ZnRuBaP (space group P4/nmm) by r2SCAN meta-GGA → density of states at the Fermi level 0.45 per eV per atom
GaCo<sub>4</sub>V<sub>3</sub> (space group P4/mmm) by r2SCAN meta-GGA → abs(C<sub>Q</sub>) for Ga 2.57 MHz, highest nuclear quadrupole resonance frequency of gallium 1.29 MHz
B1 thallous chloride by HSE06 hybrid DFT → calculated band gap E<sub>g</sub> 3.02 eV; vs expt.: TlCl (Pm-3m): band gap 3.22 eV (indirect)
Ti<sub>2</sub>VO<sub>7</sub>P (space group P1) by r2SCAN+U → K<sub>0</sub> 135 GPa
TiAgLaO<sub>4</sub> (space group P4/nmm) by r2SCAN meta-GGA → hole effective mass m<sub>h</sub>* in the (001) plane 1.0 m_e
C<sub>4</sub>H<sub>6</sub>N<sub>4</sub>O<sub>8</sub> (space group P-1) by HSE06 hybrid DFT → calculated E<sub>g</sub>^dir 5.26 eV, calculated E<sub>g</sub> (with SOC) 5.18 eV
La2Ga4O9 (space group Pbam) by HSE06 hybrid DFT → calculated band gap E<sub>g</sub> 4.51 eV
Pt<sub>8</sub>La<sub>2</sub>As (space group Amm2) by r2SCAN meta-GGA → electric field gradient V<sub>zz</sub> at La 6.00 ×10²¹ V/m², lanthanum electric field gradient (EFG) asymmetry parameter 0.85, abs(C<sub>Q</sub>) for La 29.9 MHz, highest nuclear quadrupole resonance frequency of lanthanum 5.91 MHz, electric field gradient V<sub>zz</sub> at As 5.97 ×10²¹ V/m², arsenic electric field gradient (EFG) asymmetry parameter 0.07
In<sub>2</sub>YLa (space group Pmmm) by r2SCAN meta-GGA (remark: metallic, and in good metals electrons carry most of the heat) → K/μ 1.86, v<sub>l</sub> 3.77 km s⁻¹, transverse acoustic velocity 2.11 km s⁻¹, v<sub>m</sub> 2.35 km s⁻¹, θ<sub>Debye</sub> 229 K, minimum lattice thermal conductivity 0.48 W/m-K
CuNb<sub>3</sub>N (space group Cmcm) by r2SCAN meta-GGA → niobium 4d occupation number per atom 4.0, E<sub>F</sub>-referenced center of mass of the occupied Nb 4d partial DOS -2.44 eV, copper 3d occupation number per atom 9.6, E<sub>F</sub>-referenced center of mass of the occupied Cu 3d partial DOS -3.58 eV, nitrogen 2p occupation number per atom 4.0, E<sub>F</sub>-referenced center of mass of the occupied N 2p partial DOS -6.02 eV
Ag<sub>8</sub>Sc (space group I4/mmm) by r2SCAN meta-GGA → intraband plasma frequency 4.94 eV, RMS Fermi velocity 6.31 ×10⁵ m/s, ρ<sub>0λ</sub> product 13.8 ×10⁻¹⁶ Ω m², ω<sub>p</sub>,min 4.74 eV, maximum Drude plasma frequency 5.32 eV, resistivity scaling figure of merit ρλ for the best axis 12.6 ×10⁻¹⁶ Ω m²
Al<sub>4</sub>YCa (space group F-43m) by r2SCAN meta-GGA → K<sub>0</sub> 73 GPa
KMnC<sub>3</sub>N<sub>3</sub> (space group P2<sub>1</sub>/c) by r2SCAN meta-GGA → electron m* at 8° relative to the a–b plane normal 1.5 m_e, electron effective mass along the b axis 2.1 m_e, m<sub>e</sub>* (8° from [100]) 2.8 m_e
GaZnSc (space group Imm2) by r2SCAN meta-GGA → shear modulus of elasticity 68.4 GPa, Young's modulus (Y) 163 GPa, Poisson's coefficient ν 0.19, D<sub>calc</sub> 5.76 g/cc, bulk modulus −V(∂P/∂V) 85.5 GPa, A^U 0.20
CoVY<sub>2</sub>Si<sub>2</sub>C (space group Cm) by r2SCAN meta-GGA → E<sub>F</sub>-referenced center of mass of the occupied Si 3p partial DOS -3.07 eV, carbon 2p occupation number per atom 3.3, E<sub>F</sub>-referenced center of mass of the occupied C 2p partial DOS -3.41 eV
YPmTl<sub>2</sub>Se<sub>4</sub> (space group P2/m) by r2SCAN+rVV10 (remark: 4f levels left out) → calculated E<sub>g</sub>^dir 1.45 eV, calculated E<sub>g</sub> (with SOC) 1.30 eV, calculated spin-orbit-corrected direct band-gap energy 1.41 eV